Computed values

compound; symmetry; case; functional; work function [eV]; measured
B27 titanium monosilicide; -; (100) facet, 12.9 Å film; DFT (PBEsol); 2.98; -
AlSb; R-3m; sheet, 3 layers; PBE+D3(BJ); 4.07; AlSb (zincblende, F-43m): work function = 4.86 eV
Al3Cu2Ni; P-3m1; (10-10) facet, 7.1 Å film; DFT (PBEsol); 4.37; -
MoTiGe2; P-6m2; (010) facet, 4.5 Å film; DFT (PBE); 3.78; -
NiCuAl2; P4/mmm; (110) surface, 6.2 Å film; optB86b-vdW; 4.78; -
fcc thorium; -; (110) facet, 10.5 Å film; DFT (r2SCAN); 2.99; Th (Fm-3m): work function = 3.47 eV (photoelectric)
NiFeB2; -; thin (010)-oriented layer, about 9 Å thick (on the ordered crystal's own axes), with Co for the outermost Fe; DFT (r2SCAN); 5.18; -
RbCs; P2_1/m; (010) facet, 8.4 Å film; DFT (PBEsol); 2.21; -